Within DFT-PBEsol, the band of the bend of OH bonded to Si and Zn (one mode per cell) at the reacting site before the step Zn-O-H* + Hf(NMe2)4 → Zn-O-Hf(NMe2)3* + HNMe2 (earlier: ZnMe2 binds at O-H and loses Me as CH4, then H2O replaces the grafted group's Me with OH, releasing CH4) on α-cristobalite SiO₂(101) slab bearing 4.9 single silanols (≡Si-OH) per square nanometer of surface (slab model with a cell area of 1.6 nm²) (remark: not checked against measurements) is found to have an infrared band strength per cell for out-of-plane polarisation of 26 km/mol. The band of the skeletal bend at Si bonded to C, two O and Si (the 2nd highest in wavenumber of 3 such; one mode per cell) at the reacting site after the step Si-H* + SiPh(OMe)3 → Si-SiPh(OMe)2* + MeOH on H/Si(100)-(2×1) at 1 ML coverage (one H on each dimerized Si) (slab model with a cell area of 1.2 nm²) was studied in r2SCAN+rVV10 (remark: not checked against measurements; the product may have lower forms), where its infrared band strength per cell for out-of-plane polarisation equals 2.2 km/mol. The band of the skeletal bend at Al bonded to C and three O (the lower in wavenumber of 2 such; 2 modes per cell) at the reacting site before the step O-AlMe(OiPr)* + H2O → O-Al(OH)(OiPr)* + CH4 (earlier: AlMe2(OiPr) monomer binds at O-H and loses Me as CH4) on amorphous InGaZnO₄ with 6.9 OH/nm² (slab model with a cell area of 1.2 nm²) was studied in rev-vdW-DF2 (remark: not checked against measurements; one small patch, and a learned potential made the glass), where its infrared band strength per cell for out-of-plane polarisation equals 10 km/mol. The band of the antisymmetric C-H stretch of CH3 bonded to S (2 modes per cell) at the reacting site after the step OH* + MeSO3H → O3SMe* + H2O on (1̄11) facet of monoclinic HfO₂ hydroxylated to 2.3 terminal and 2.3 bridging OH sites per nm² (slab model with a cell area of 1.3 nm²) was studied in rev-vdW-DF2 (remark: not checked against measurements; the product may have lower forms), where its infrared band strength per cell for out-of-plane polarisation equals 0.0 km/mol. Within DFT-PBEsol, the band of the antisymmetric N-H stretch of weakly hydrogen-bonded NH2 bonded to Si (3 modes per cell) at the reacting site before the step N-H* + SiPh(OMe)3 → N-SiPh(OMe)2* + MeOH on β-Si3N4(0001) with 6.0 NH2 and 6.0 NH per nm² (1.5 nm² cell) (remark: not checked against measurements) is found to have an infrared band strength per cell for out-of-plane polarisation of 23 km/mol. The band of the antisymmetric C-H stretch of CH3 bonded to C (mixed with the C-H stretch of CH2 bonded to two C; 2 modes per cell) at the reacting site after the step O-H* + Si(nPr)Cl3 → O-Si(nPr)Cl2* + HCl on hydroxylated α-Al₂O₃(0001) (15.3 bridging OH/nm²) (slab model with a cell area of 1.4 nm²) was studied in DFT-PBEsol (remark: not checked against measurements; the product may have lower forms), where its infrared band strength per cell for out-of-plane polarisation equals 10 km/mol. Within DFT-PBEsol, the band of the rock of CH3 bonded to N (2 modes per cell) at the reacting site after the step NMe2* → NMe* + CH3* (earlier: NMe2 is adsorbed alone) on bare Ru(0001) (1.0 nm² cell) (remark: not checked against measurements; the product may have lower forms) is found to have an infrared band strength per cell for out-of-plane polarisation of 0.0 km/mol. Within r2SCAN+rVV10, the band of the umbrella of CH3 bonded to C (mixed with the wag of CH2 bonded to C and N; one mode per cell) at the reacting site after the step Ge-H* + Hf(NEtMe)4 → Ge-NEtMe* + HfH(NEtMe)3 on Ge(100)-(2×1), with one H on each dimer atom (1.3 nm² cell) (remark: not checked against measurements; the product may have lower forms) is found to have an infrared band strength per cell for out-of-plane polarisation of 10 km/mol. The band of the rock of CH3 bonded to C (mixed with the twist of CH2 bonded to C and Ir; the highest in wavenumber of 3 such; 2 modes per cell) at the reacting site after the step ZnEt* → Zn* + Et* (earlier: ZnEt2 dissociates at its bond to Et) on bare Ir(111) (1.0 nm² cell) was studied in DFT-PBEsol (remark: not checked against measurements; the product may have lower forms), where its infrared band strength per cell for out-of-plane polarisation equals 0.1 km/mol.